According to PBEsol, Mg₂MnSe₃ in C2/m (-1% (100) biaxial strain) has an atomic volume of 19.5 A^3/atom.